Computed values

| Formula | Space group | System | Functional | Remark | Result | experimental value |
|---|---|---|---|---|---|---|
| Ga<sub>4</sub>SiGeSe<sub>2</sub> | No. 82 | - | HSE06 | - | m<sub>e</sub>* 0.08 mₑ | - |
| Zn<sub>4</sub>OTe<sub>3</sub> | No. 215 | biaxially strained by +1.5% in the (001) plane | optB88-vdW | doubtful | density of states within about 0.2 eV of the Fermi energy 0.255 states/eV per atom | - |
| MnCo<sub>2</sub>Ge | No. 225 | uniaxial strain ε = +1.6% along [111] | OFR2 | - | magnetization M 1.25 μ_B/atom | unstrained MnCo2Ge (Fm-3m): saturation moment per atom = 1.27 μB (low temperature compared to Tc, SQUID magnetometry) |
| Hf<sub>2</sub>PdN | No. 194 | - | HISS | - | density of states within about 0.2 eV of the Fermi energy 0.475 states/eV per atom | - |
| SrLuAuS<sub>3</sub> | No. 63 | - | HSE06 | - | E<sub>form</sub> -1.67 eV atom⁻¹ | - |
| Sc2Ti4C3 | C2/m | on the lattice of Zr4Sc2C3 | PET-MAD-S 1.6 (machine-learned potential) | - | lowest ω<sub>opt</sub>(Γ) (< 0 if imaginary) 147.9 cm^-1 | - |
| Sr<sub>2</sub>Cu | No. 139 | - | HSE06 | doubtful | density of states within about 0.2 eV of the Fermi energy 0.813 states/eV per atom; mean Fermi speed 4.609 10⁵ m/s | - |
| D022 TaAl<sub>3</sub> | - | +0.75% shear deformation between [100] and [001] | r2SCAN | - | lowest ω<sub>opt</sub>(Γ) (< 0 if imaginary) 164.7 cm^-1 | - |
| SrSe3 | P-421m | on the lattice of SrS3 | DD-r2SCANH | - | calculated E<sub>gap</sub> 1.72 eV | - |
| LaNi2Si | R-3m | - | HSE06 | - | E<sub>form</sub> -0.68 eV atom⁻¹ | - |
| BeZn2Te3 | P3m1 | at 1.5 GPa | LDA+U | - | volume per atom 24.6 Å³ per atom | - |
| SrHfAu2 | P4/mmm | - | PBEsol | without LO-TO splitting | ω<sub>max</sub>(Γ) 138 cm^-1 | - |
| Y<sub>8</sub>Si<sub>5</sub>C | No. 82 | biaxially strained by +1.2% in the (001) plane | PBEsol | - | volume per atom 22.8 Å³ per atom | - |
| FeO | Cmcm | - | r2SCAN | doubtful: the run may have ended in a false, metastable or unconverged electronic or spin state | density of states within about 0.4 eV of the Fermi energy 0.642 states/eV per atom | - |
| Cu<sub>2</sub>Au<sub>7</sub> | No. 162 | - | rSCAN | doubtful: it includes the strain energy of another functional's geometry | E<sub>form</sub> 0.00 eV atom⁻¹ | - |
| Ru3AgCu2 | P4/mmm | - | LDA | - | calculated E<sub>gap</sub> 0.00 eV | - |